When ordered HfGeSe₀.₅S₀.₅ (P4mm) is calculated with rSCAN (remark: doubtful: it includes the strain energy of another functional's geometry), the formation energy is -1.11 eV per atom.
We ran PET-MAD-S 1.6 (machine-learned potential) on ordered WSnSe₀.₅Te₃.₅ (Pm) (remark: doubtful: it includes the strain energy of another functional's geometry) and found that its formation energy is -0.05 eV per atom.
We ran SevenNet-0 (machine-learned potential) on Ge₂Si₅C₅ (Cm) and found that its formation energy is 0.40 eV per atom.
We ran PBEsol on Al3Sn (P63/mmc) and found that its formation energy is 0.13 eV per atom.
We ran PBE on the calcium cadmium zinc oxide Ca₂CdZn₂O₅ (R3m) and found that its formation energy is -1.83 eV per atom.
We ran PET-OMat-S (machine-learned potential) on the tin lead germanide SnPbGe₂ (R3m) and found that its formation energy is 0.15 eV per atom.
When Pd₃Li₂SO₈ (R3̄m) is calculated with LDA (remark: doubtful: it includes the strain energy of another functional's geometry), the formation energy is -1.15 eV per atom.
When ordered Ba₀.₅Sr₀.₅O (P4/mmm) is calculated with MACE-MPA-0 (machine-learned potential), the formation energy is -2.68 eV per atom.
We ran PBE on CsKAgSbCl6 (F-43m) and found that its formation energy is -1.28 eV per atom.
We ran PBE on In3SbSeTe5 (Cm) and found that its formation energy is -0.25 eV per atom.
We ran r2SCAN on intermetallic NaMgNdHg (F4̄3m) (remark: not the ground state) and found that its formation energy is -0.14 eV per atom.
We ran r2SCAN on HfMo2N3 (P-3m1) (remark: doubtful) and found that its formation energy is -0.80 eV per atom.
We ran PBE+U on LiSbVO₄ (P4₃22) and found that its formation energy is -2.07 eV per atom.
We ran PBE+D3(BJ) on SnZrS₂Se₂ (P3̄m1) and found that its formation energy is -1.02 eV per atom.
When the iridium hafnium vanadium oxide IrHf₂VO₈ (Cmm2) is calculated with TPSS (remark: doubtful: it includes the strain energy of another functional's geometry), the formation energy is -2.51 eV per atom.
When the indium gallium aluminum antimonide InGaAlSb₃ (P3m1) is calculated with PBEsol, the formation energy is -0.06 eV per atom.
We ran PET-OMAD-S+D3(BJ) (machine-learned potential) on a nanosheet of arsenic triselenide (As₂Se₃) and found that its formation energy is 0.04 eV per atom.
We ran r2SCAN on Ca2OCl2 (Cmmm) and found that its formation energy is -2.71 eV per atom.
We ran MACE-MPA-0 (machine-learned potential) on the scandium lutetium titanium oxide ScLuTi₂O₆ (P3̄m1) and found that its formation energy is -3.35 eV per atom.
We ran PET-OMat-S (machine-learned potential) on intermetallic MoMnCdAl₉ (P6̄m2) and found that its formation energy is -0.04 eV per atom.
When Ti4Co5Ni (P4/mmm) is calculated with PBE, the formation energy is -0.31 eV per atom.
When SbWAs3 (R-3c) is calculated with PET-MAD-S 1.6 (machine-learned potential), the formation energy is 0.33 eV per atom.
We ran PBEsol on ordered PtSe₀.₅Te₁.₅ (P1̄) and found that its formation energy is -0.40 eV per atom.
We ran WC on Cr3Si (Pm-3n) (remark: doubtful: it includes the strain energy of another functional's geometry) and found that its formation energy is -0.35 eV per atom. Experimentally, it has a formation enthalpy of -141.5 kJ/mol (298 K).